Calculated properties

ZnO:Li ([Li] = 10^16 cm⁻³, growth temperature 1300 °C, anion share 1); our DFT code (r²SCAN); electronic chemical potential μe at T = 300 K 0.196 eV; acceptor ionisation energy 0.234 eV; log₁₀ solid solubility (cm⁻³) 21.21; chemical potential excess over saturation -2.30 eV
AlN:Mg (40% GaN, [Mg] = 10^16 cm⁻³, growth temperature 1400 °C, anion share 1); our DFT code (r²SCAN); electronic chemical potential μe at T = 300 K 0.268 eV
GaN grown in a hydrogen ambient (10^0 bar, 1300 °C, anion share 1) with Mg at a doping level of 10^16 cm⁻³; our DFT code (r²SCAN) (remark: hydrogen from H2 or its compound with the anion, whichever gives it the lower chemical potential); electronic chemical potential μe at T = 300 K 0.251 eV; acceptor ionisation energy 0.218 eV
GeO2 grown in a hydrogen ambient (10^−1 bar, 800 °C, anion share 1) with Ga at a doping level of 10^16.3 cm⁻³ and given a post-growth anneal at 750 °C; VASP (PBEsol with hybrid band edges) (remark: hydrogen from H2 or its compound with the anion, whichever gives it the lower chemical potential); electronic chemical potential μe at T = 300 K 0.558 eV; acceptor ionisation energy 0.178 eV; log₁₀ solid solubility (cm⁻³) 17.96; chemical potential excess over saturation -0.699 eV